{"formula": "MgRh2Bi", "sg": "P4/mmm", "xc": "DFT (r2SCAN)", "450 nm reflectance [%]": 57, "550 nm reflectance [%]": 56, "633 nm reflectance [%]": 52, "650 nm reflectance [%]": 52}
{"formula": "monoclinic NiCu₄Zn", "sg": "No. 12", "xc": "DFT (r2SCAN)", "450 nm reflectance [%]": 62, "550 nm reflectance [%]": 66, "633 nm reflectance [%]": 67, "650 nm reflectance [%]": 67}
{"formula": "rhombohedral La₃Ni₇Pd₂", "sg": "No. 166", "xc": "DFT (r2SCAN)", "450 nm reflectance [%]": 54, "550 nm reflectance [%]": 58, "633 nm reflectance [%]": 56, "650 nm reflectance [%]": 56}
{"formula": "tetragonal FeCo₄", "sg": "No. 87", "xc": "DFT (r2SCAN)", "450 nm reflectance [%]": 53, "550 nm reflectance [%]": 47, "633 nm reflectance [%]": 49, "650 nm reflectance [%]": 51}
{"formula": "orthorhombic CaAuIn₂", "sg": "No. 63", "xc": "DFT (r2SCAN)", "450 nm reflectance [%]": 64, "550 nm reflectance [%]": 58, "633 nm reflectance [%]": 56, "650 nm reflectance [%]": 57}
{"formula": "monoclinic AgZn₃Ga₁₂", "sg": "No. 12", "xc": "DFT (r2SCAN)", "450 nm reflectance [%]": 87, "550 nm reflectance [%]": 85, "633 nm reflectance [%]": 87, "650 nm reflectance [%]": 87}
{"formula": "tetragonal La₂PdCu₃Ge₄", "sg": "No. 115", "xc": "DFT (r2SCAN)", "450 nm reflectance [%]": 49, "550 nm reflectance [%]": 52, "633 nm reflectance [%]": 49, "650 nm reflectance [%]": 49}
{"formula": "tetragonal LaY₂Ni₂B₂N₃", "sg": "No. 139", "xc": "DFT (r2SCAN)", "450 nm reflectance [%]": 29, "550 nm reflectance [%]": 28, "633 nm reflectance [%]": 27, "650 nm reflectance [%]": 28}